Computed values

According to transition-state theory on RPBE//r2SCAN+rVV10, the reaction H* + H* → H2(g) (recombinative desorption) at the two atoms of one dimer (Si-H and Si-H) on Si(001)-2x1:H (2.36 nm² cell) (remark: r2SCAN+rVV10 missed its lab check on barriers) has a common logarithm of the reaction rate constant over the barrier (s⁻¹) at T = 400 °C of -5.1, a common logarithm of the reaction rate constant over the barrier (s⁻¹) at T = 600 °C of -0.8, a common logarithm of the reaction rate constant over the barrier (s⁻¹) at T = 800 °C of 1.8 and a common logarithm of the reaction rate constant over the barrier (s⁻¹) at T = 1000 °C of 3.7. At the transition-state theory on r2SCAN+rVV10 level, the reaction O-Co(C5H5)* + H2O + H2O → O-Co(OH)* + CpH + H2O (co-reactant's ligand exchange; following O-H* + CoCp2 → O-Co(C5H5)* + CpH; the grafted Co is bonded to one O and one OH of the surface) on α-cristobalite SiO2(101) with 4.9 single silanols per nm² (1.63 nm² cell) (remark: this method missed its lab check on barriers; a spin crossing wasn't calculated; the products lie above the transition state; the reference surface isn't in its lowest form; the reference surface relaxed to a lower form) shows a common logarithm of the rate constant in s⁻¹ for the adsorbed reactant to cross the barrier at 100 °C of -4.6, a common logarithm of the rate constant in s⁻¹ for the adsorbed reactant to cross the barrier at 200 °C of -1.4, a common logarithm of the rate constant in s⁻¹ for the adsorbed reactant to cross the barrier at 300 °C of 0.7 and a common logarithm of the rate constant in s⁻¹ for the adsorbed reactant to cross the barrier at 400 °C of 2.2.